Calculated properties

PET-OMat-S (machine-learned potential) predicts that B₆N₃As₂P (#157) has an energy of formation of 0.02 eV per atom.
r²SCAN gives PdNi3Ge2Si2 (Pm) an energy of formation of -0.37 eV per atom.
PBEsol+D3(BJ) predicts that a nanosheet of paraguanajuatite (dibismuth triselenide) (1-layer) (remark: doubtful: it includes the strain energy of another functional's geometry) has an energy of formation of -0.25 eV per atom.
PBE+D3 gives orthorhombic dicadmium stannate (remark: doubtful: it includes the strain energy of another functional's geometry) an energy of formation of -1.32 eV per atom.